DFT results

Crystal & System & Theory & Remark & Zn 2p core-level shift (CLS) from the mean Zn binding energy in the pristine film [eV] \\
\hline
amorphous InGaZnO4 (cooled at 3 K/ps) & Zn atom (neighbours O at 1.95, 1.97 and 2.03 Å; H at 1.61 Å; nearest metal Zn at 2.80 Å; 1.61 Å from the defect) at interstitial H (charge -1; as H on metal; nearest metals Zn at 1.6 Å, Zn at 1.9 Å, In at 2.5 Å, Zn at 2.7 Å and In at 2.8 Å) & r²SCAN ΔSCF & not checked against measurements; a learned potential made the glass; usually not the lowest form at this charge; includes a lasting rearrangement of the glass; without the cell's charged background, about 0.2 eV higher per unit of positive charge & -0.08 \\